PET-OMat-S (machine-learned potential) gives TiMoN (P4/nmm) a G_Hill of 120.1 GPa, a Young's modulus (Voigt–Reuss–Hill average) of 308.6 GPa, an elastic stiffness c11 of 370.8 GPa, an elastic stiffness c12 of 137.8 GPa, an elastic stiffness c13 of 169.0 GPa and an elastic stiffness c33 of 489.8 GPa. MACE-MPA-0 (machine-learned potential) gives Nb2Ru (I4/mcm) a G_Hill of 53.37 GPa, a Young's modulus (Voigt–Reuss–Hill average) of 147.6 GPa, an elastic stiffness c11 of 285.8 GPa, an elastic stiffness c12 of 188.4 GPa, an elastic stiffness c13 of 162.3 GPa and an elastic stiffness c33 of 290.9 GPa. PBEsol gives SrCu3Ag2 (P6/mmm) a G_Hill of 34.49 GPa, a Young's modulus (Voigt–Reuss–Hill average) of 91.51 GPa, an elastic stiffness c11 of 120.8 GPa, an elastic stiffness c12 of 61.52 GPa, an elastic stiffness c13 of 66.67 GPa and an elastic stiffness c33 of 171.2 GPa. PET-OMAD-S (machine-learned potential) predicts that CaTi2Ga4 (I4/mmm) has a G_Hill of 46.35 GPa, a Young's modulus (Voigt–Reuss–Hill average) of 116.6 GPa, an elastic stiffness c11 of 149.6 GPa, an elastic stiffness c12 of 57.21 GPa, an elastic stiffness c13 of 56.98 GPa and an elastic stiffness c33 of 96.39 GPa. PET-OMat-S (machine-learned potential) predicts that InBAl3Sb5 (Imm2) has a G_Hill of 27.11 GPa, a Young's modulus (Voigt–Reuss–Hill average) of 69.13 GPa, a polycrystalline Poisson's ratio ν (Hill average) of 0.275, an empirically estimated Vickers hardness of 4.093 GPa, a longitudinal sound speed in the polycrystalline material of 4.313 km s⁻¹ and an isotropic aggregate VS of 2.401 km s⁻¹. MACE-MPA-0 (machine-learned potential) predicts that MoPtO4 (I41md) has a G_Hill of 70.06 GPa, a Young's modulus (Voigt–Reuss–Hill average) of 188.7 GPa, an elastic stiffness c11 of 353.6 GPa, an elastic stiffness c12 of 65.99 GPa, an elastic stiffness c13 of 158.1 GPa and an elastic stiffness c33 of 414.5 GPa. MACE-MPA-0 (machine-learned potential) predicts that Sc2AuAl3 (R-3m) has a G_Hill of 66.05 GPa, a Young's modulus (Voigt–Reuss–Hill average) of 164.8 GPa, an elastic stiffness c11 of 191.9 GPa, an elastic stiffness c12 of 63.13 GPa, an elastic stiffness c13 of 64.69 GPa and an elastic stiffness c33 of 212.4 GPa. PET-OMat-S (machine-learned potential) predicts that ZnGa2PbN4 (Pmm2) has a G_Hill of 71.67 GPa, a Young's modulus (Voigt–Reuss–Hill average) of 182.0 GPa, a polycrystalline Poisson's ratio ν (Hill average) of 0.270, a longitudinal sound speed in the polycrystalline material of 5.602 km s⁻¹, an isotropic aggregate VS of 3.145 km s⁻¹ and a ΘD (elastic) of 438.6 K. PET-MAD-S 1.6 (machine-learned potential) gives TaNbWSi6 (P2) a G_Hill of 150.0 GPa, a Young's modulus (Voigt–Reuss–Hill average) of 351.8 GPa, a polycrystalline Poisson's ratio ν (Hill average) of 0.173, a longitudinal sound speed in the polycrystalline material of 6.768 km s⁻¹, an isotropic aggregate VS of 4.256 km s⁻¹ and a ΘD (elastic) of 579.4 K. vdW-DF2 predicts that Cs2ZrCl4Br2 (C2/m) has a G_Hill of 7.33 GPa, a Young's modulus (Voigt–Reuss–Hill average) of 19.14 GPa, a polycrystalline Poisson's ratio ν (Hill average) of 0.306, a longitudinal sound speed in the polycrystalline material of 2.718 km s⁻¹ and an isotropic aggregate VS of 1.436 km s⁻¹. PET-OMAD-S (machine-learned potential) gives Sr2NBr (strontium nitride bromide) (R-3m) a G_Hill of 29.02 GPa, a Young's modulus (Voigt–Reuss–Hill average) of 72.46 GPa, a polycrystalline Poisson's ratio ν (Hill average) of 0.248, a longitudinal sound speed in the polycrystalline material of 4.292 km s⁻¹, an isotropic aggregate VS of 2.483 km s⁻¹ and a ΘD (elastic) of 285.5 K. MACE-MPA-0 (machine-learned potential) predicts that NiCu2Si (I4/mmm) has a G_Hill of 39.90 GPa, a Young's modulus (Voigt–Reuss–Hill average) of 110.8 GPa, an elastic stiffness c11 of 196.2 GPa, an elastic stiffness c12 of 187.5 GPa, an elastic stiffness c13 of 124.1 GPa and an elastic stiffness c33 of 232.4 GPa. PBEsol gives RhAsS (P213) a G_Hill of 100.1 GPa, a Young's modulus (Voigt–Reuss–Hill average) of 250.2 GPa, an elastic stiffness c11 of 348.1 GPa, an elastic stiffness c12 of 75.66 GPa and an elastic stiffness c44 of 81.35 GPa. PBEsol predicts that CdZn3O4 (P-4m2) has a G_Hill of 30.80 GPa, a Young's modulus (Voigt–Reuss–Hill average) of 85.82 GPa, an elastic stiffness c11 of 192.4 GPa, an elastic stiffness c12 of 82.02 GPa and an elastic stiffness c13 of 124.2 GPa. PET-OMat-S (machine-learned potential) gives La2InCuSi2 (P-6m2) a G_Hill of 43.50 GPa, a Young's modulus (Voigt–Reuss–Hill average) of 108.5 GPa, an elastic stiffness c11 of 142.4 GPa, an elastic stiffness c12 of 50.65 GPa, an elastic stiffness c13 of 46.33 GPa and an elastic stiffness c33 of 89.05 GPa. MACE-MPA-0 (machine-learned potential) predicts that Cu2CdSnSeS3 (Cm) has a G_Hill of 20.37 GPa, a Young's modulus (Voigt–Reuss–Hill average) of 54.61 GPa, a maximum zone-centre phonon frequency ω_max of the modelled cell of 306.9 cm-1, a ΔH_mix relative to Cu2CdSnSe4 (I-42m) and Cu2CdSnS4 (I-42m) of 0.091 meV atom⁻¹, a polycrystalline Poisson's ratio ν (Hill average) of 0.341 and a longitudinal sound speed in the polycrystalline material of 4.149 km s⁻¹.